Calculations on SnGeSb₄Te₈ (R3̄m) (+0.8% uniaxial strain parallel to [112̄0]) with DFT (LDA) yield a calculated bandgap energy of 0.16 eV.

With DFT (PBE), we obtain for TiSiO₄ (F222) a calculated bandgap energy of 3.66 eV.

Calculations on ordered Hf₀.₅Ti₀.₅Ge (R3̄m) with DFT (r2SCAN) yield a calculated bandgap energy of 0.00 eV.

Calculations on Cu₂Ag₂PI (P4mm) with DFT (r2SCAN) yield a calculated bandgap energy of 0.00 eV.

With DFT (LDA), we obtain for TiZrPb₂O₆ (P4mm) ((001) in-plane biaxial strain of -1.2%) a calculated bandgap energy of 1.61 eV.

Calculations on Cd₄S₂SeTe (P3m1) with r2SCAN+rVV10 yield a calculated bandgap energy of 0.32 eV.

With mBJ, we obtain for ordered Ge₂.₅Si₀.₅N₄ (Pm) a calculated bandgap energy of 3.77 eV.

Calculations on B₆N₅P (Cm) ((001) in-plane biaxial strain of -1.2%) with HSE06@PBE yield a calculated bandgap energy of 2.03 eV.

Calculations on TaAlBa₂O₆ (P4/mmm) (+2% biaxial (001) strain at constant perpendicular cell length) with HSE06@PBE yield a calculated bandgap energy of 2.76 eV.

Calculations on CoRu₂Hf₃As₃ (Amm2) with DFT (r2SCAN) yield a calculated bandgap energy of 0.00 eV.

Calculations on Y₂LuLaO₆ (I4̄2m) with DFT (r2SCAN) yield a calculated bandgap energy of 3.32 eV.

With GW (G₀W₀@PBE), we obtain for LuF₃ (P3̄m1) (remark: doubtful) a calculated bandgap energy of 7.29 eV.

Calculations on a two-dimensional structure of ordered Sn₀.₅Ge₀.₅O₂ (+1.6% uniaxial strain along the shortest lattice vector) with DFT (PBEsol) yield a calculated bandgap energy of 2.85 eV.

Calculations on wurtzite ZnS (P6₃mc) (-1% uniaxial strain parallel to [112̄0]) with HSE06@PBE yield a calculated bandgap energy of 3.43 eV. In the lab, unstrained ZnS (2H, P63mc) shows a band gap of 3.91 eV (2 K, gap at Gamma).

Calculations on InNO₄ (P3₂21) (-3% uniaxial strain parallel to [112̄0]) with HSE06@PBE yield a calculated bandgap energy of 3.37 eV.

With DFT (LDA), we obtain for antifluorite Rb₂Se a calculated bandgap energy of 1.62 eV.